glassy In₀.₇₁Ga₀.₂₃Sn₀.₀₆Ox
functional: r²SCAN+rVV10
remark: a learned potential made the glass
dens.: 6.58 g/cm^3

glassy silicon calcium aluminum oxynitride (Ca/(Si+Ca+Al) = 0.17, Al/(Si+Ca+Al) = 0.11, N/(N+O) = 0.59)
functional: r²SCAN+rVV10
remark: a learned potential made the glass
electronic dielectric constant: 3.48
static relative permittivity: 8.86

glassy Si-H (27 at.% H, balance Si, ρ = 2.090 g/cm³)
functional: r²SCAN+rVV10
remark: a learned potential made the glass
mean Born charge of H: -0.63 e
mean Born charge of Si: 0.23 e

glassy Si₀.₆₁Ca₀.₂La₀.₁₉O₁.₇₀₅
functional: r²SCAN+rVV10
remark: a learned potential made the glass
mean Born charge of Ca: 2.40 e
mean Born charge of La: 3.89 e
mean Born charge of O: -1.85 e
mean Born charge of Si: 3.18 e

glassy As₀.₁₄Sb₀.₂₅Se₀.₆₁
functional: r²SCAN+rVV10
remark: a learned potential made the glass; this method failed its lab check; its conductivities tend to be low
kAF (T = 600 K): 0.164 W m⁻¹ K⁻¹

amorphous Hf51Al36Zr13 oxide
functional: r²SCAN+rVV10
remark: a learned potential made the glass
mass density ρm: 7.064 g/cm^3
modulus of elasticity in tension: 156.579 GPa
average cation coordination number: 5.840
bond length averaged over all bonds: 2.026 Å
formation energy: -3.547 eV per atom

melt-quenched amorphous Fe₀.₅₆Co₀.₂Ta₀.₀₈B₀.₁₆
functional: DFT (r2SCAN)
remark: a learned potential made the glass
harmonic cV at 500 K: 0.400 J/(g K)
harmonic cV at 600 K: 0.406 J/(g K)

glassy Ge₀.₁₆Sb₀.₁₉Te₀.₂₂Se₀.₄₃
functional: r²SCAN+rVV10
remark: a learned potential made the glass
electronic dielectric constant: 10.3
static relative permittivity: 19.3

glassy Si₀.₉₁Sr₀.₀₉O₁.₉₁
functional: r²SCAN+rVV10
remark: a learned potential made the glass
dens.: 2.49 g/cm^3

amorphous Al56Mg33Ti11 oxide
functional: r²SCAN with HSE06's shift
remark: a learned potential made the glass
calculated optical band gap Eg from the Tauc plot: 4.415 eV
refractive index at 633 nm: 1.745

glassy Hf₀.₆₆Y₀.₂₉Al₀.₀₅O₁.₈₃
functional: r²SCAN with HSE06's shift
remark: a learned potential made the glass
calculated optical band gap Eg from the Tauc plot: 5.446 eV
refractive index at 633 nm: 2.041

glassy Ge₀.₀₅As₀.₅₁Se₀.₄₄
functional: a learned potential
ρ_mass: 4.264 g/cm^3
atomic number density ρ0: 33.528 atoms/nm³
average coordination number Z: 2.624

melt-quenched amorphous Zr–B (70 at.% Zr and 30 at.% B)
functional: DFT (r2SCAN)
remark: a learned potential made the glass; not converged
Seebeck coefficient S at 300 K: 2.2 μV/K

glassy silicon boron oxynitride (B/(Si+B) = 0.08, N/(N+O) = 0.59)
functional: r²SCAN+rVV10
remark: a learned potential made the glass
harmonic cV at 100 K: 0.189 J/(g K)
harmonic cV at 150 K: 0.341 J/(g K)
harmonic cV at 200 K: 0.480 J/(g K)
harmonic cV at 250 K: 0.603 J/(g K)
harmonic cV at 300 K: 0.707 J/(g K)
harmonic cV at 400 K: 0.867 J/(g K)

glassy Ga₀.₆₅Al₀.₂₉Sn₀.₀₆O₁.₅₃
functional: r²SCAN with HSE06's shift
remark: a learned potential made the glass
refractive index at 633 nm: 1.853

amorphous Hf48Zr31Al21 oxynitride with 7% N
functional: r²SCAN+rVV10
remark: a learned potential made the glass
amorphous limit of thermal conductivity (Cahill–Pohl) at 300 K: 0.99 W m⁻¹ K⁻¹
high-temperature amorphous limit of thermal conductivity (Cahill–Pohl): 1.1 W m⁻¹ K⁻¹
longitudinal sound speed cL: 5.28 km s⁻¹
shear wave speed: 2.68 km s⁻¹

amorphous Zn65Ga23Al12 oxide
functional: r²SCAN+rVV10
remark: a learned potential made the glass
mass density ρm: 5.117 g/cm^3
modulus of elasticity in tension: 93.719 GPa
average cation coordination number: 4.225
bond length averaged over all bonds: 1.935 Å
formation energy: -1.891 eV per atom

amorphous Al57B22Ge16Ti5 oxide
functional: r²SCAN with HSE06's shift
remark: a learned potential made the glass
calculated optical band gap Eg from the Tauc plot: 4.763 eV
refractive index at 633 nm: 1.687

glassy silicon calcium boron aluminum oxynitride (Ca/(Si+Ca+B+Al) = 0.27, B/(Si+Ca+B+Al) = 0.11, Al/(Si+Ca+B+Al) = 0.06, N/(N+O) = 0.46)
functional: r²SCAN+rVV10
remark: a learned potential made the glass
bond length averaged over all bonds: 1.959 Å
formation energy: -2.175 eV per atom

glassy In₀.₇₁Hf₀.₂₉O₁.₆₄₅
functional: r²SCAN+rVV10
remark: a learned potential made the glass
mass density ρm: 7.654 g/cm^3
modulus of elasticity in tension: 119.092 GPa
average cation coordination number: 5.855
bond length averaged over all bonds: 2.143 Å
formation energy: -2.402 eV per atom

glassy Ge₀.₁₂Sb₀.₁₁Te₀.₇₂Se₀.₀₅
functional: r²SCAN+rVV10
remark: a learned potential made the glass; its conductivities tend to be high
amorphous limit of thermal conductivity (Cahill–Pohl) at 300 K: 0.24 W m⁻¹ K⁻¹
high-temperature amorphous limit of thermal conductivity (Cahill–Pohl): 0.24 W m⁻¹ K⁻¹
longitudinal sound speed cL: 2.20 km s⁻¹
shear wave speed: 1.20 km s⁻¹

amorphous C80Si20 at 3.101 g/cm³
functional: r²SCAN+rVV10
remark: a learned potential made the glass; the glass is under strong stress
pressure: 11.2 GPa

glassy Sb₀.₂₄Te₀.₂₆Se₀.₂₂S₀.₂₈
functional: r²SCAN+rVV10
remark: a learned potential made the glass; this method failed its lab check; its conductivities tend to be low
kAF (T = 100 K): 0.142 W m⁻¹ K⁻¹
kAF (T = 150 K): 0.150 W m⁻¹ K⁻¹
kAF (T = 200 K): 0.154 W m⁻¹ K⁻¹
kAF (T = 250 K): 0.155 W m⁻¹ K⁻¹
kAF (T = 400 K): 0.158 W m⁻¹ K⁻¹
kAF (T = 500 K): 0.158 W m⁻¹ K⁻¹

glassy Al₀.₄₇Si₀.₃₅Ti₀.₁₁Ba₀.₀₇O₁.₆₉₅
functional: r²SCAN+rVV10
remark: a learned potential made the glass; this method failed its lab check; its conductivities tend to be low
kAF (T = 600 K): 1.14 W m⁻¹ K⁻¹